DFT results

We ran PBE+U on Cr3AlB6O15 (R3, #146) and found that its net moment is 0.12 μB/atom.

We ran DFT-PBEsol on CrBiMoSb3 (Pm) (-1.2% uniaxial strain along [100]) and found that its net moment is 0.51 μB/atom.

We ran DFT-PBEsol on Ti2CrN3 (P-3m1) (on the lattice of Ti2MoN3) and found that its net moment is 0.38 μB/atom.

When Co7Ni (Pmm2, #25) (+1.5% equibiaxial strain in (001), other strain components zero) is calculated with DFT-PBEsol, the net moment is 1.48 μB/atom.

We ran DFT-PBE on RuCoNi2Al4 (R-3m, #166) (-0.8% (0001) biaxial strain) and found that its net moment is 0.15 μB/atom.

When SrCaMn2Bi4 (P4mm, #99) is calculated with DFT-PBE (remark: not the ground state), the net moment is 0.99 μB/atom.

We ran DFT-PBE on AuNi3 (Pm-3m) and found that its net moment is 0.40 μB/atom. As measured, Ni0.75Au0.25 (alloy, Fm-3m) has a saturation moment per atom of 0.32 μB (quenched solid solution, from saturation magnetisation extrapolated to 0 K).

When CuOsCa2O6 (Fm-3m, #225) (constrained to the LiOsCa2O6 lattice) is calculated with rVV10, the net moment is 0.30 μB/atom.

When CoFe3 (C2/m, #12) is calculated with DFT-PBE, the net moment is 0.00 μB/atom. Experiment gives CoFe3 (phase not stated) a saturation moment per atom of 2.5 μB (approximate peak value of Fe-Co alloys near this composition).

We ran DFT-PBE on a two-dimensional crystal of MnP2GeTe6 and found that its net moment is 0.12 μB/atom.

When MoCoSi (F-43m) (-2% biaxial strain in the (001) plane) is calculated with DFT-PBE, the net moment is 0.23 μB/atom.

We ran DFT-PBE on K3CoF6 (Fm-3m, #225) (+4.5% equibiaxial strain in (001), other strain components zero) and found that its net moment is 0.40 μB/atom.

We ran r2SCAN+rVV10 on rock-salt CrN (Fm-3m) (remark: not the ground state) and found that its net moment is 1.46 μB/atom.

We ran DFT-PBEsol on PdCo3 (Pm-3m) and found that its net moment is 1.38 μB/atom.

When ferrite (Fe) is calculated with optB88-vdW, the net moment is 2.13 μB/atom. When it is measured, the saturation moment per atom is 2.22 μB (bulk).

We ran DFT-PBEsol on LiMnOS (P3m1, #156) and found that its net moment is 0.53 μB/atom.

We ran DFT (r2SCAN) on MnNiS2 (R-3m, #166) and found that its net moment is 1.19 μB/atom.

We ran DFT (LDA) on MoVTe4 (P-6m2, #187) (+1.5% (0001) biaxial strain) and found that its net moment is 0.12 μB/atom.

We ran DFT-PBEsol on LaFeO3 (Pm-3m, #221) (constrained to the SrFeO3 lattice) and found that its net moment is 0.53 μB/atom. As measured, unstrained LaFeO3 (orthorhombic perovskite, Pnma) has a saturation moment per atom of 0.0088 μB (single crystal, in a saturating field, weak ferromagnetic moment of canted antiferromagnet).

When Ni2SbVO6 (R3, #146) is calculated with DFT (r2SCAN), the net moment is 0.20 μB/atom.

We ran DFT-PBE on InFe2GaO6 (P-3m1, #164) and found that its net moment is 0.85 μB/atom.

When CuMn2BiSe4 (Cm, #8) (+1% uniaxial deformation along [010]) is calculated with DFT-PBEsol, the net moment is 0.00 μB/atom.

We ran DFT-PBEsol on Co4InBi (P-6m2, #187) and found that its net moment is 0.61 μB/atom.

We ran DFT (r2SCAN) on Li2Mn3GaO8 (R-3m, #166) (4 GPa) and found that its net moment is 0.57 μB/atom.

When W2MnSi (Fm-3m, #225) is calculated with DFT-PBE (remark: not the ground state; doubtful), the net moment is 0.40 μB/atom.

When Ta2MnFe (P4/mmm) is calculated with DFT-PBEsol, the net moment is 0.18 μB/atom.

When Mn3PtO (P-4m2) (+1.6% uniaxial strain along [110]) is calculated with DFT-PBEsol (remark: doubtful: the cells may differ in a second way, such as a distortion that only some of them made, so their differences needn't come from the stated change), the net moment is 0.05 μB/atom.

When MnFe4 (I4/mmm, #139) (+1% (001) biaxial strain) is calculated with DFT-PBE (remark: doubtful), the net moment is 1.34 μB/atom.

When Fe3Pt (P-4m2, #115) is calculated with DFT-PBEsol, the net moment is 0.00 μB/atom. Experiment gives Fe3Pt (Cu3Au (L1_2) type, ordered, Pm-3m) a saturation moment per atom of 2.2 μB (extrapolated to 0 K, magnetization).

When Pb2FeTaO6 (Fm-3m) (+2% uniaxial strain along [111]) is calculated with DFT-PBEsol (remark: not the ground state), the net moment is 0.50 μB/atom.

When Cs2TlNiF6 (Fm-3m, #225) is calculated with DFT (LDA), the net moment is 0.10 μB/atom.

We ran PBE+U on Sr2Mn6O13 (C2/m, #12) and found that its net moment is 0.95 μB/atom.